Calculated properties

## methylated silica glass (SiCOH) with three Si atoms per methyl group (simulation cell Si30C10O55H30), reaction Si-O + HBr → Si-Br + H-O of one molecule with one Si-O bond, at a typical Si–O–Si linkage of 137°, breaking bond 1.62 Å, target Si bonded to 4 O, leaving O to 2 Si
rev-vdW-DF2 on r2SCAN+rVV10 geometries results
remark: the same calculation in r2SCAN+rVV10 missed its lab check on reaction energies; the glass is a bond-switching model; the attacked bond doesn't fully break
energy of reaction from the separated gas molecule and glass, negative when energetically favored: 1.27 eV

## monoclinic HfO2 (space group P21/c), Sr on Hf's site next to a vacancy of O, on the O site with 3 Hf neighbours at a mean 2.08 Å, net spin 0 μB at charge 0 and 1 μB at charge -1
DFT-HSE06 results
trap level Et − Ev (-/0): 4.37 eV
trap depth Ec − Et (-/0): 1.35 eV

## AlN, nearest-neighbor Be(Al)–Hf(Al) pair, charge +1, C1 symmetry, atom: the defect's Be, with 3 N as neighbours
DFT-r2SCAN results
on-site IFC along the stiffest principal axis (rest of the lattice fixed): 15.5 eV/Å²
intermediate principal value of the onsite force-constant tensor Φii (all other atoms clamped): 13.2 eV/Å²
minimum principal value of the onsite force-constant tensor Φii (all other atoms clamped): 6.69 eV/Å²

## hexagonal BN, nearest-neighbor N(B)–Vac(B) pair, at the measured lattice, charge 0, spin 1/2, about Cs symmetry, nucleus: N with 3 N at 1.23 to 1.39 Å, part of the defect, 3.92 Å from the atom with the most spin
DD-PBE0 on HSE06 geometries results
isotropic ¹⁴N hfcc: -0.60 MHz
nitrogen-14 anisotropic hyperfine parameter (A∥ − a)/2: 0.19 MHz
¹⁴N quadrupole coupling constant e²qQ/h: 1.50 MHz
atomic spin population (Voronoi partitioning): -0.002 electrons

## TaC (space group Fm-3m), Os(C) center
RPBE on r2SCAN geometries results
remark: not checked against measurements
heat of solution of osmium (references: bulk Os, diamond-phase carbon): 6.62 eV

## amorphous In-Ga-Zn oxide (In:Ga:Zn = 5:1:3), O atom (bonded to 4 In; 3.62 Å from the defect) at an O vacancy holding one H (charge +1; as H on metal; the missing O was bonded to 2 In and 2 Zn; nearest metals In at 1.9 Å, Zn at 2.0 Å, Zn at 2.4 Å, In at 2.6 Å and Ga at 3.5 Å)
HSE06 on r2SCAN geometries results
remark: such values missed their lab check; a learned potential made the glass
oxygen-17 quadrupolar coupling C_Q: 3.77 MHz

## gaseous BMe2(SiMe3), name: dimethyl(trimethylsilyl)borane
binary-encounter-Bethe (BEB) theory on Hartree-Fock orbitals with an ωB97M-V threshold results
remark: this method missed its lab check
maximum total electron-impact ionization cross section: 20.1 Å²

## gaseous MnCp(C2Me2)(CO), name: (2-butyne)(carbonyl)(cyclopentadienyl)manganese
r2SCAN-D4//ωB97X-D3(BJ) results
remark: the singlet is spin-contaminated, so the true gap may differ much; a ground state's spin is unsure
E(singlet) − E(triplet): -0.04 eV

## am-InGaZnO4 with a surface OH concentration of 6.9 per nm², surface O atom (bonded to H and In; accepting an H bond from F; 0.2 Å above the adsorbate-free surface's top heavy atom) beside intact adsorbed HF, adsorbate coverage of 0.86 per nm²
HSE06 ΔSCF on r2SCAN+rVV10 geometries results
remark: its lab check passed, but had no case like this; one small patch, and a learned potential made the glass; the surface is metastable, as it has a lower form; at best metastable, as a reacted form is lower; a bond of the surface opens
O 1s BE (vs. E_vac of the adsorbate-free surface, one-point calibration to experiment): 536.42 eV
O 1s CLS relative to the substrate component: 1.88 eV

## bare Al(111), ordered monolayer of the sulfonic acid C6H6O3S (R-SO3H → RSO3* + ½ H2, R = phenyl), 4.15 molecules per nm², 2 per cell
rev-vdW-DF2 results
remark: not checked against measurements; a thicker slab binds a little more weakly
monolayer formation energy per molecule from the uncoated substrate and the vapor (negative values favorable): -2.24 eV
ΔE_rxn per unit area (vs uncoated surface + gas, negative if exothermic): -9.3 eV/nm²

## amorphous InGaZnO_x (In/Ga/Zn molar ratio 2/3/1), O atom (bonded to 2 In and 2 Ga; 3.38 Å from the defect) at interstitial H (charge +1; as a hydroxyl; nearest metals Ga at 2.4 Å, Ga at 2.5 Å, Ga at 2.9 Å, Ga at 2.9 Å and In at 3.4 Å)
DFT-r2SCAN results
remark: not checked against measurements; a learned potential made the glass; without the cell's charged background, about 0.2 eV higher per unit of positive charge; with the core hole its sign may differ
initial-state O 1s core-level binding energy shift relative to the O average in the defect-free film: 0.59 eV
initial-state O 1s core-level binding energy shift relative to the same atom in the defect-free structure: 0.29 eV

## freestanding (0001)-oriented film of wurtzite ZnO (P63mc, 6 cation layers thick), 2×2 slab, F⁻ on the positive side and H⁺ on the negative side, each at a coverage of 3 per 36 Å²
r2SCAN on r2SCAN+rVV10 geometries results
remark: not checked against measurements; unsure, as the film's gap is nearly or fully closed in r2SCAN+rVV10; sensitive to the arrangement of H
vacuum level difference between the polar faces (positive minus negative): 5.94 eV

## SiO2-covered Si3N4, Si atom (bonded to 4 N at 1.71 to 1.84 Å; 3.1 Å from the defect's centre; 6.9 Å into the amorphous Si3N4 from the other interface) at an N vacancy (charge -2; spin moment 1 μB; 4.6 Å into the amorphous Si3N4 from the interface) in a stack
HSE06 ΔSCF results
remark: atoms' shifts narrowly missed their lab check; one small model of the interface; the mean of any spin-split line; atoms move off their sites; the frozen core made Si's shifts 12% too large in test molecules
Si 2p chemical shift from the average binding energy in the bulk-like region of the amorphous Si3N4 in the absence of the defect: -0.77 eV

## GaP, Ag(Ga) center, total magnetic moment 3 μB for q = +1 and 2 μB for q = 0
HISS results
remark: the spin is unsure; such values missed their lab check
Eem for electron capture at q = +1 (vertical, if radiative): 2.25 eV
optical ionization energy (vertical) for hole detrapping from charge +1: 0.29 eV

## MgO (space group Fm-3m), Ga on Mg's site next to Ti on Mg's site, in its lowest form at each charge
DD-r2SCAN results
remark: the pair may not be bound; the supercell may bias an open shell's anisotropy; not checked against measurements
minimum dE_f/dε over defect orientations for biaxial tensile strain in the (001) plane, q = +2, EF at the VBM: -73 meV/%
(dE_f/dε_∥)_max over orientations, (001) biaxial strain, tension positive, q = +2, EF = E_VBM: -36 meV/%
rate of change of the formation energy with uniaxial-stress tensile strain along [110], q = +2, Fermi energy at the valence band edge, lowest value over orientations: -37 meV/%
maximum strain derivative of the defect formation energy over orientations, uniaxial tension along [110], charge state +2, Fermi level at the VBM: -17 meV/%

## InAlP2 (space group P-4m2) in which Si replaces 6.25% of the In atoms (6.8×10²⁰ cm⁻³), ordered alloy, periodic dopants in charge state q = 0, undoped lattice parameters from r2SCAN, w/o SOC
DFT-r2SCAN results
remark: not checked against measurements; the sampled k-points may miss some valleys
Fermi level relative to the conduction band minimum of the undoped host at the same electron concentration with a jellium background: 0.267 eV

## Si-doped anatase TiO2 (I41/amd) with 6.25% of the Ti sites substituted (1.8×10²¹ cm⁻³), periodic neutral impurities, r2SCAN lattice of the undoped host, spin-orbit coupling neglected
DFT-r2SCAN results
remark: not checked against measurements; other states lie between the host-like edges
calculated HOMO–LUMO gap of the doped supercell over the sampled k-points: 2.384 eV

## GaN(10-10) with all top-layer Ga and N atoms singly terminated by NH2 and H, respectively, etch step *NH + HBr(g) → Br (held as an anion, near the surface but with no covalent bond to it) + *NH-H (HBr splitting its H-Br bond), A_cell = 0.99 nm²
RPBE//r2SCAN+rVV10 results
remark: not checked against measurements; a barrierless path may exist; a higher saddle may lie on the way; a lower path may exist; the saddle covers only a later part of the step; the saddle may be that of another motion
transition-state energy relative to the separated reactants: 1.26 eV
overall energy barrier (largest rise from any state to a later one): 2.19 eV

## the product complex of the gas-phase protolysis Pt(MeCp)(CH3)3 + CH3CH2OH → Pt(CH3CH2O)(CH3)3 + MeCpH, singlet; MeCpH: 1-methylcyclopentadiene
PBE0-D3(BJ)//ωB97X-D3(BJ) results
remark: not checked against measurements
enthalpy relative to the separated reactants at 298 K: 68.1 kJ/mol

## La solute at the CSL-matched Cu(111)‖Ru(0001) interface, 0.72 nm² of interface per solute atom, supercell with 13:12 surface cells, rotation angle 16.1°, in-plane strains in Ru of -2.7% and -2.7%
DFT-PBEsol results
remark: the same calculation in r2SCAN missed its lab check; an idealized interface, with no sites tried inside the Ru; the conductor would break within itself first
Rice-Wang strengthening energy per solute atom (positive = strengthening, negative = embrittling), solute remaining on the Ru surface: -2.91 eV

## amorphous Ga-Zn oxide (Ga:Zn = 5:1), Ga atom (with a share of the trapped electrons; neighbours O at 1.86, 1.90 and 1.91 Å; nearest metal Ga at 2.61 Å; 3.68 Å from the defect) at interstitial H (charge -1; as a hydroxyl; nearest metals Ga at 2.4 Å, Ga at 2.6 Å, Zn at 2.7 Å, Ga at 3.0 Å and Ga at 3.2 Å)
DFT-r2SCAN results
remark: a learned potential made the glass; metals trap two of the electrons; includes a lasting rearrangement of the glass
change in atomic-sphere s occupancy Δns (same atom, with the defect minus without): 0.11

## Si (space group Fd-3m), Si-site Se impurity at the 30-degree Shockley partial dislocation, Burgers vector 1/6⟨112⟩, line along ⟨110⟩, glide plane (111), core structure: glide set, with its core atoms paired along the line, one defect per 15.4 Å of line
HSE06 on r2SCAN geometries results
remark: not checked against measurements
equilibrium charge state q at the dislocation core for EF = E_VBM + Eg/2: 0.00 e
thermodynamically stable defect charge state in bulk, midgap Fermi level: 1 e
charge transition level ε(+1/0) at the dislocation core, relative to the bulk VBM: 0.48 eV
Fermi level above the bulk VBM at which the defect in the bulk changes between charge states +2 and +1: 0.56 eV
Fermi level above the bulk VBM at which the defect in the bulk changes between charge states +1 and 0: 0.92 eV

## c-BAs, Ni(B) center, total magnetic moment 3 μB for q = 0 and 2 μB for q = -1
DD-r2SCAN results
remark: such values missed their lab check
FWHM at 0 K of the luminescence from hole capture by a centre of charge -1: 0.13 eV

## an O vacancy in amorphous In-Zn oxide (In:Zn = 5:1), 21 sampled sites that can trap electrons, Fermi level at the conduction band minimum
DD-PBE0 results
remark: a learned potential made the glass; not checked against measurements
fraction of sites where charge state +2 has the lowest formation energy: 81 %
fraction of sites where charge state 0 has the lowest formation energy: 19 %

## amorphous In-Zn oxide (In:Zn = 2:1), O atom (neighbours In at 2.14 Å (which has 5 O), In at 2.23 Å (6 O), In at 2.30 Å (6 O), In at 2.33 Å (4 O); 2.84 Å from the defect) at an O vacancy with one H 3.3 Å away (charge 0; as H on metal; the missing O was bonded to 1 In and 2 Zn; the metals nearest to the vacant site are In at 2.0 Å, In at 2.0 Å, In at 2.6 Å, In at 2.7 Å and In at 3.8 Å)
LAK on r2SCAN geometries results
remark: a learned potential made the glass; it may ionize in a larger cell; this form is never the stable one in HSE06
s-channel spin population in the atom's projector augmented-wave sphere: 0.006 electrons
spin-up minus spin-down p occupancy of the atom's PAW sphere: 0.050 electrons

## α-Al2O3 (space group R-3c), Ca on Al's site next to Zr on Al's site, in its lowest form at each charge
DFT-r2SCAN results
remark: not checked against measurements
trap level Et − Ev (0/+): 0.11 eV
pressure dependence of the (+1/0) level above EV, d(ET − EV)/dP: -4 meV/GPa
pressure coefficient of EC − ε(+1/0): 54 meV/GPa

## H2O2* → 2 OH* step on the Rh(111) surface at an EtCp precoverage of 1.9 per nm², slab cell with a surface area of 1.57 nm²
rev-vdW-DF2 results
remark: this method missed its lab check on clean surfaces' barriers; the top lies below the separated reactants or products
activation energy (Ea) relative to the adsorbed reactant state: -0.02 eV
activation barrier for the back reaction starting from separately adsorbed products: 2.82 eV

## a-InZnO (In:Zn = 1:1), O atom (bonded to 3 In and 1 Zn at 2.09 to 2.22 Å), defect-free, melt-quenched sample 6
DFT-r2SCAN results
remark: such values missed their lab check; a learned potential made the glass
oxygen-17 quadrupolar coupling C_Q: -3.11 MHz
EFG tensor asymmetry: 0.59

## bixbyite In2O3 (space group Ia-3), nearest-neighbor Ti(In)–Zn(In) pair, charge +1, spin 1/2, on the In site with 6 O at a mean 2.19 Å and the In site with 6 O at a mean 2.19 Å, about C1 symmetry, nucleus: In with 6 O at 2.15 to 2.19 Å, 2.16 Å from the atom with the most spin
PBEsol on HSE06 geometries results
remark: a lower, rearranged state exists; the isotropic part lacks core polarization
indium-115 isotropic HFC constant: -107 MHz
¹¹⁵In anisotropic HF coupling A_aniso (A∥ = A_iso + 2A_aniso): -2.24 MHz

## yttrium-doped HfO2, antipolar orthorhombic phase (Pbca), 6.25% of cation sites doped, 1.56% of oxygen sites vacant as compensation, epitaxially strained to the (111) plane of the polar phase at 0% biaxial strain, in its own lowest-energy orientation, single Hf30Y2O63 SQS
DFT-r2SCAN results
remark: not checked against measurements
min(apc, bpc, cpc): 5.053 angstrom
median of the three pseudocubic lattice parameters: 5.085 angstrom
largest of the three pseudocubic cell lengths: 5.239 angstrom

## Si–Si bond breaking by F⁻ attack on Si(SiH3)(OH)2-SiH3 in water (cluster model for Si), 2 extra explicit H2O, [etchant] = 1 M, associative pathway
ωB97M-V/SMD//B3LYP-D4 results
remark: this method missed its lab check; the change with temperature is unreliable
ΔG‡ at 80 °C (maximum rise in G from the reactants or any prior minimum): 38.2 kJ/mol
log₁₀(k_TST/s⁻¹) per bond (80 °C, [etchant] = 1 M): 7.2

## orthorhombic Hf0.5Zr0.5O2(100)/amorphous SiO2 stack, Zr atom (bonded to 6 O at 2.09 to 2.29 Å; 2.1 Å from the defect's centre; 4.1 Å into the orthorhombic Hf0.5Zr0.5O2 from the interface) at an O vacancy (charge 0; 3.0 Å into the orthorhombic Hf0.5Zr0.5O2 from the interface) in a stack
r2SCAN ΔSCF on HSE06 geometries results
remark: atoms' shifts narrowly missed their lab check; one small model of the interface; the alloy is an ordered stand-in
Zr 3d CLS vs. the same atom with the defect absent: -0.68 eV